{"compound": "Ni4TiAl3", "space_group": "Im-3m", "method": "DFT-PBEsol", "bulk modulus [GPa]": 175}
{"compound": "ZrMoS4", "space_group": "P-6m2", "method": "GFN1-xTB (tight binding)", "remark": "doubtful: it relaxed to a cell whose proportions differ from the given one's by over 8%", "bulk modulus [GPa]": 54}
{"compound": "CdSb2", "space_group": "Pna21", "method": "PET-MAD-S 1.6 (machine-learned potential)", "bulk modulus [GPa]": 38}
{"compound": "cubic SrHfO3", "space_group": "Pm-3m", "method": "MACE-MPA-0 (machine-learned potential)", "bulk modulus [GPa]": 164}